First-principles data

Crystal  Symmetry  Functional  Mass density [g cm⁻³]  Energy relative to competing phases [meV per atom]  E_coh per atom [eV/atom]  experimental value
spinel cadmium dichromium tetraoxide  Fd-3m  r2SCAN  5.84  -32  4.90  density = 5.89 g/cm³ (spinel, X-ray density)